formula & case & method & remark & Zn 1s XPS binding energy shift (initial-state approximation) referenced to the mean of all Zn sites in the defect-free film [eV] & change in the atom's initial-state Zn 1s binding energy on introducing the defect [eV] \\
\hline
amorphous In-Zn oxide (In:Zn = 1:2) & Zn atom (bonded to 5 O; 3.23 Å from the defect) at an O vacancy (charge 0; the missing O was bonded to 2 In and 1 Zn; nearest metals In at 1.6 Å, Zn at 1.6 Å, In at 2.1 Å, Zn at 2.9 Å and Zn at 3.2 Å) & r²SCAN & not checked against measurements; a learned potential made the glass; with the core hole its sign may differ & -0.06 & -0.04 \\
amorphous In-Ga-Zn oxide (In:Ga:Zn = 1:3:6) & Zn atom (bonded to 5 O; 4.00 Å from the defect) at an O vacancy holding one H (charge -1; as H on metal; the missing O was bonded to 1 In, 1 Ga and 2 Zn; nearest metals Zn at 1.5 Å, Ga at 1.7 Å, Zn at 2.0 Å, In at 2.6 Å and Ga at 3.5 Å) & r²SCAN & not checked against measurements; a learned potential made the glass; metals trap two of the electrons, and in HSE06 such forms are almost never as stable as charge +1; without the cell's charged background, about 0.2 eV higher per unit of positive charge; with the core hole its sign may differ & 0.18 & -0.10 \\
amorphous Ga-Zn oxide (Ga:Zn = 1:2) & Zn atom (bonded to 4 O; 3.47 Å from the defect) at interstitial H (charge +1; as a hydroxyl; nearest metals Ga at 2.4 Å, Zn at 2.4 Å, Zn at 2.5 Å, Zn at 2.9 Å and Zn at 3.0 Å) & r²SCAN & not checked against measurements; a learned potential made the glass; includes a lasting rearrangement of the glass; without the cell's charged background, about 0.2 eV higher per unit of positive charge; with the core hole its sign may differ & 0.17 & 0.09 \\
amorphous indium zinc oxide with an atomic In:Zn ratio of 1:5 & Zn atom (bonded to 4 O; 3.74 Å from the defect) at interstitial H (charge +1; as a hydroxyl; nearest metals Zn at 2.3 Å, Zn at 2.4 Å, Zn at 2.5 Å, Zn at 2.6 Å and Zn at 3.1 Å) & r²SCAN & not checked against measurements; a learned potential made the glass; without the cell's charged background, about 0.2 eV higher per unit of positive charge; with the core hole its sign may differ & -0.10 & -0.06 \\
amorphous phase of In-Ga-Zn-O with 5:1:6 cation stoichiometry & Zn atom (bonded to 3 O and 1 H; to 4 O without the defect; 1.65 Å from the defect) at an O vacancy holding one H (charge -1; as H on metal; the missing O was bonded to 1 In and 2 Zn; nearest metals Zn at 1.9 Å, Zn at 2.0 Å, In at 2.4 Å, In at 2.7 Å and Zn at 2.8 Å) & r²SCAN & not checked against measurements; a learned potential made the glass; metals trap two of the electrons, and in HSE06 such forms are almost never as stable as charge +1; without the cell's charged background, about 0.2 eV higher per unit of positive charge; with the core hole its sign may differ & 0.65 & 0.88 \\
amorphous phase of In-Ga-Zn-O with 1:1:4 cation stoichiometry & Zn atom (bonded to 4 O; to 5 O without the defect; 1.98 Å from the defect) at an O vacancy (charge +2; the missing O was bonded to 1 Ga and 3 Zn; nearest metals Ga at 1.8 Å, Zn at 2.0 Å, Zn at 2.3 Å, Zn at 2.5 Å and Ga at 2.9 Å) & r²SCAN & not checked against measurements; a learned potential made the glass; without the cell's charged background, about 0.2 eV higher per unit of positive charge; with the core hole its sign may differ & 0.84 & 0.72 \\
amorphous indium zinc oxide with an atomic In:Zn ratio of 1:3 & Zn atom (bonded to 4 O; 3.56 Å from the defect) at an O vacancy holding two H (charge 0; as two H on metals; the missing O was bonded to 4 Zn; nearest metals Zn at 1.7 Å, Zn at 2.0 Å, Zn at 2.5 Å, Zn at 3.1 Å and Zn at 3.4 Å) & r²SCAN & not checked against measurements; a learned potential made the glass; includes a lasting rearrangement of the glass; with the core hole its sign may differ & 0.62 & 0.13 \\
amorphous phase of In-Ga-Zn-O with 2:1:3 cation stoichiometry & Zn atom (bonded to 4 O; 3.33 Å from the defect) at an O vacancy with one H 3.7 Å away (charge +1; as H on metal; the missing O was bonded to 3 In and 2 Zn; the metals nearest to the vacant site are Zn at 2.2 Å, In at 2.2 Å, In at 2.3 Å, In at 2.5 Å and Zn at 2.5 Å) & r²SCAN & not checked against measurements; a learned potential made the glass; without the cell's charged background, about 0.2 eV higher per unit of positive charge; with the core hole its sign may differ & -0.30 & 0.02 \\
amorphous Ga-Zn oxide (Ga:Zn = 1:1) & Zn atom (bonded to 3 O; to 4 O without the defect; 1.84 Å from the defect) at an O vacancy with one H 3.9 Å away (charge -1; as H on metal; the missing O was bonded to 3 Ga; the metals nearest to the vacant site are Ga at 1.3 Å, Ga at 1.5 Å, Zn at 1.8 Å, Zn at 3.2 Å and Zn at 3.3 Å) & r²SCAN & not checked against measurements; a learned potential made the glass; metals trap two of the electrons; without the cell's charged background, about 0.2 eV higher per unit of positive charge; with the core hole its sign may differ & 0.77 & 0.95 \\
amorphous phase of In-Ga-Zn-O with 2:1:2 cation stoichiometry & Zn atom (bonded to 4 O; 3.98 Å from the defect) at an O vacancy (charge +2; the missing O was bonded to 1 In, 1 Ga and 1 Zn; nearest metals Ga at 1.9 Å, Zn at 2.0 Å, In at 2.6 Å, Ga at 3.3 Å and Ga at 3.3 Å) & r²SCAN & not checked against measurements; a learned potential made the glass; includes a lasting rearrangement of the glass; without the cell's charged background, about 0.2 eV higher per unit of positive charge; with the core hole its sign may differ & -0.14 & 0.01 \\
amorphous gallium zinc oxide with an atomic Ga:Zn ratio of 1:5 & Zn atom (bonded to 4 O; 3.45 Å from the defect) at interstitial H (charge -1; as H on metal; nearest metals Zn at 1.6 Å, Zn at 1.7 Å, Ga at 3.3 Å, Zn at 3.4 Å and Zn at 3.5 Å) & r²SCAN & not checked against measurements; a learned potential made the glass; usually not the lowest form at this charge; includes a lasting rearrangement of the glass; without the cell's charged background, about 0.2 eV higher per unit of positive charge; with the core hole its sign may differ & -0.01 & 0.36 \\